Simulation summary

an oxygen vacancy close to the interface between amorphous SiO2 and (-201) β-Ga2O3 (2.9 Å into the β-Ga2O3 from interface 1, total charge 0, reaction: the O vacancy + H2 → 2 H on its cations) was studied in r²SCAN+rVV10 + transition-state theory with a kT/h prefactor (remark: one path at one site in one model; not checked against measurements), where its log10 of the zero-point-corrected forward rate per second (at 125 °C) equals 8.6, its log10 of the zero-point-corrected forward rate per second (at 400 °C) equals 10.6, its log10 of the zero-point-corrected reverse rate per second (at 125 °C) equals -4.3 and its log10 of the zero-point-corrected reverse rate per second (at 400 °C) equals 3.0.